Computed values

Formula & System & Theory & Remark & Result \\
\hline
RuO2 (110) surface, no adsorbates & etch step *Ru + *OH + HCl(g) → *Ru-Cl + H2O(g) (HCl turning OH into H2O; once the site has reacted with 1 HCl), A = 1.18 nm² per surface cell & r²SCAN+rVV10 & r2SCAN+rVV10's magnetism here may be an artefact & zero-point correction to the reaction energy (from the separated reactants to the separated products) 0.03 eV \\
H/Si0.5Ge0.5(100)-(2×1) at a coverage of one H on each dimer atom & etch step H(g) → H (on the site's neighbour Si), with none of the surface's bonds parted (the first reaction of H• near the Ge-Si back bond of (*Ge)(*Si)GeH2; once the site has reacted with 1 H2), near the site: one Si that starts bonded to Si at 2.35, Si at 2.37, Si at 2.38 and Ge at 2.39 Å, 1.22 nm² cell & r²SCAN+rVV10 & one random arrangement of the alloy & zero-point correction to the reaction energy (from the separated reactants to the product) 0.14 eV \\
H-precovered InN(0001) & reaction Al(CH3)3(g) + H* → Al(CH3)2* + CH4(g) (exchange with a surface group; the molecule's C atom bonds to the surface group's H atom, and the rest of the molecule stays on the surface) at a surface In atom, H coverage of 3/4 monolayer, surface supercell of 1.30 nm² & r²SCAN+rVV10 & a carrier lies partly on the slab's underside; a structure isn't fully relaxed; its electronic state is in doubt; other bonds change too; the product isn't quite the equation's & zero-point correction to the reaction energy (from the separated reactants to the separated products) 0.16 eV \\
non-crystalline Y2Si2O7 & reaction Si-O + HF → Si-F + H-O of one molecule with one Si-O bond, one bond chosen as representative, 1.64 Å long, coordination 4 O at the attacked Si and 2 Si at the leaving O, angle at that O 134° & r²SCAN+rVV10 & a learned potential made the glass & zero-point correction to the reaction energy (from the free gas and the empty glass) 0.12 eV \\
(10-10)-oriented AlN surface, otherwise free of adsorbates & reaction Zn(C2H5)2(g) + NH2* → NH(ZnC2H5)* + C2H6(g) (exchange with a surface group; the two bonds swap partners) at a surface Al atom, an adjacent N capped with H, A_cell = 1.23 nm² & r²SCAN+rVV10 & - & zero-point correction to the reaction energy (from the separated reactants to the separated products) 0.01 eV \\
Ge(111), with one Br on each top Ge atom & etch step (*Ge)2GeBr2 + H2O(g) → (*Ge)GeBr2(OH) + *GeH (H2O breaking the Ge-Ge back bond; once the site has reacted with 1 Br2), 1.25 nm² cell & r²SCAN+rVV10 & an adsorbed atom starts beneath the surface; includes the strain of a crowded layer; other bonds change too & zero-point correction to the reaction energy (from the separated reactants to the product) -0.02 eV \\
Si(100)-(2×1), with one Cl on each dimer atom & etch step (*O)(*Si)(*SiCl)SiCl + Cl(g) → Si-Cl-Si, with the radical bridging the two atoms whose bond has parted (Cl• breaking the Si-Si dimer bond; O inserted in one of its back bonds), 1.18 nm² cell & r²SCAN+rVV10 & its electronic state is in doubt; without the halogen atom's spin-orbit coupling & zero-point correction to the reaction energy (from the separated reactants to the product) 0.04 eV \\
InF3(01-12) & ligand transfer F* + AlCl(CH3)2 → CH3* + AlFCl(CH3), which hands CH3 to a top In atom (originally bonded to 6 F; already with 1 CH3 in place of as many F), 1.17 nm² cell & r²SCAN+rVV10 & other bonds change too & zero-point correction to the reaction energy (from the separated reactants to the separated products) 0.02 eV \\
otherwise H-passivated Ge(001)-2×1 surface & reaction Si2H6(g) → SiH3* + SiH3* (dissociative adsorption; SiH3 goes to the Ge atom and SiH3 to the B atom) at the two atoms of one dimer (bare Ge and bare B), lateral cell area of 2.56 nm² & r²SCAN+rVV10 & its electronic state is in doubt & zero-point correction to the reaction energy (from the separated reactants to the product) 0.03 eV \\
bare β-Si3N4(0001) & etch step SF4(g) → 3 F (each on 1 Si) + SF (on 1 N), with the surface's Si-N parted, and Si-N and Si-N formed (SF4 breaking its S-F bond), 1.50 nm² cell & r²SCAN+rVV10 & the surface is metastable, as it has a lower form & zero-point correction to the reaction energy (from the separated reactants to the product) 0.05 eV \\